Computed values

With r2SCAN meta-GGA, we obtain for monoclinic EuGd2BeO5 (space group No. 14) a total magnetic moment per atom of 0.78 μB/atom.